Compound, Symmetry, Theory, Remark, Formation enthalpy [eV/atom]
Hf2Nb2CN2, Imm2, PBEsol, -, -1.18
Ag2BiSbO2S2, Imma, rev-vdW-DF2, -, -0.74
RbScGaF7, Amm2, rSCAN, doubtful: it includes the strain energy of another functional's geometry, -3.48
MgAs2O6, P-31m, SCAN+rVV10, doubtful: it includes the strain energy of another functional's geometry, -1.89
Cd4ZnHgSe5Te, Cm, PET-MAD-S 1.6 (machine-learned potential), -, -0.66
AgCu3, R-3m, PBEsol, -, 0.09
Hf2VSnSe8, P2/m, rVV10, not the ground state, -0.82
Cd2SnPbP4, I-4, PBEsol, -, 0.02